Simulation summary

Within HISS, Te substituting for Sb (site 2 of 3) in Al2AsSb (space group Cm) (1 in 8) (remark: doubtful) is found to have a mean density of states in a window of roughly ±0.4 eV centred on E_F of 0.182 states/eV per atom. Within HSEsol, SrCoNiP2 (space group I-4m2) is found to have a calculated energy band gap of 0.00 eV. Within SOGGA, Ag substituting for Cu in VCuGa2 (space group P4/mmm) (1 in 8) (remark: doubtful: it includes the strain energy of another functional's geometry) is found to have a substitutional energy of 0.69 eV. The (100) surface of Mg5La2Sc (space group I4/mmm) (12.5 Å film) was studied in PBEsol (remark: doubtful: the cell's symmetry or starting geometry may have kept it from a lower structure), where its mean density of states in a window of roughly ±0.2 eV centred on E_F equals 1.031 states/eV per atom. MgNi2AsO6 (space group R3) was studied in r²SCAN, where its mean density of states in a window of roughly ±0.4 eV centred on E_F equals 0.224 states/eV per atom, its spin polarization near the Fermi level equals 99.67 % and its largest atomic spin magnetic moment equals 1.472 μB. Within SevenNet-l3i5 (machine-learned potential), SrCaAg2O4 (space group P-1) is found to have a B_0 of 79 GPa. A (100) slab of Rh4Ni5 (space group I4/mmm) (11.6 Å film) was studied in PBEsol, where its mean density of states in a window of roughly ±0.2 eV centred on E_F equals 1.775 states/eV per atom, its spin polarization near the Fermi level equals -25.85 % and its largest atomic spin magnetic moment equals 0.821 μB. Within r²SCAN, In4Au8BiSb3 (space group Fmm2) is found to have an E_f of -0.15 eV atom⁻¹. Within r²SCAN, the point defect Va_Cd× (site 1 of 2) in CdZn2S3 (space group Cm) (36-atom cell, from the pure elements) is found to have a defect formation enthalpy ΔH_f of 4.17 eV. Within HSE03, the point defect O_i× in Sr2MgAu4Ge3 (space group P-4m2) (30-atom cell) is found to have a mean density of states in a window of roughly ±0.4 eV centred on E_F of 0.332 states/eV per atom. Within PBEsol, the point defect Zn_Mg in MgScIrPt (space group P4mm) (1 in 8) is found to have a mean density of states in a window of roughly ±0.4 eV centred on E_F of 0.262 states/eV per atom. The point defect Cd_Ga (5-fold site) in PuGa6 (space group P4/nbm) (1 in 24) was studied in PBEsol (remark: not the ground state), where its mean density of states in a window of roughly ±0.4 eV centred on E_F equals 1.210 states/eV per atom, its spin polarization near the Fermi level equals 72.17 % and its largest atomic spin magnetic moment equals 5.028 μB. Within HSE06, a (010) slab of V4NiGa (space group Cmmm) (6.2 Å film) is found to have a work function of 4.74 eV. Within OFR2, W4Mo3C7 (space group P-6m2) (remark: doubtful: it includes the strain energy of another functional's geometry) is found to have an E_f of -0.26 eV atom⁻¹. Within LDA, Sc2IrNi2Pt (space group C2/m) (remark: doubtful: the cell and its end members may not have kept one structure) is found to have an E_mix (ref. Sc2IrNi3 and Sc2IrPt3, both R-3m) of -51.19 meV per atom. Within MGGAC, the point defect Ni_Al (site 2 of 2) in LaIrAl2 (space group R3m) (1 in 16) is found to have a mean density of states in a window of roughly ±0.4 eV centred on E_F of 0.590 states/eV per atom.